With HISS, we obtain for a (100) film of Co3PtPd2 (about 11 Å thick (on the ordered crystal's own axes)) a computed band-gap energy of 0.00 eV.
With HSE06, we obtain for the (100) surface of Zr3FeCu in C2/m (3.9 Å film) a computed band-gap energy of 0.00 eV.
Calculations on the (100) surface of AlRu4Ti3 in I4/mmm, no. 139 (10.7 Å thin film) with PBEsol yield a computed band-gap energy of 0.00 eV.
With HISS, we obtain for MoWTa6 in I4/mmm, no. 139 a computed band-gap energy of 0.00 eV.
Calculations on TiHfS2Se2 in P2/m, no. 10 with r²SCAN+D3(BJ) (remark: doubtful: the gap is so narrow that the bands may be crossed or inverted) yield a computed band-gap energy of 0.09 eV.
With SCAN+rVV10, we obtain for the (010) surface of Al2MgBa2As4 in C2/m, no. 12 (8.1 Å thin film) a computed band-gap energy of 0.46 eV.
With HSE06, we obtain for the (010) surface of ZnTe in Pmmn, no. 59 (19.8 Å thin film) a computed band-gap energy of 2.26 eV. In experiments on bulk ZnTe (F-43m), the band gap is 2.2 eV (approximate).
Calculations on the (11-20) surface of Al2B2P3Sb in R3m, no. 160 (5.5 Å thin film) with r2SCAN yield a computed band-gap energy of 0.00 eV.